Computed values

* AgMg₂InTe₄ [I4̄2m], samarium on the silver site: r2SCAN+rVV10 with HSE06 band edges (remark: further charges may be stable) unpaired electrons outside 4f shells (charge +2) 0.00, unpaired electrons outside 4f shells (charge +1) 1, unpaired electrons outside 4f shells (charge 0) 0.00
* LaAlO3 [R-3c], Ta migration by the interstitial mechanism, rhombohedral, charge +2, unpaired electrons: 1: HSE06 hybrid DFT migration barrier (in all three dimensions) 1.44 eV
* Hf3SiO8 [I-42m], interstitial Si: r2SCAN with HSE06 band edges transition level above valence band (+4/+2) 4.38 eV, transition level below conduction band (+4/+2) 1.93 eV, transition level above valence band (+2/0) 4.50 eV, transition level below conduction band (+2/0) 1.82 eV, transition level above valence band (0/-1) 4.57 eV, transition level below conduction band (0/-1) 1.74 eV
* Ca3Al2As4 [#15], Al_i defect, optimal growth conditions for forming the defect: r2SCAN with HSE06 band edges formation energy with Fermi level at valence band top (charge +3) 0.36 eV, formation energy with Fermi level at valence band top (charge +2) 1.02 eV, formation energy with Fermi level at valence band top (charge +1) 1.94 eV, formation energy with Fermi level at valence band top (charge 0) 3.10 eV, formation energy with Fermi level at valence band top (charge -1) 4.38 eV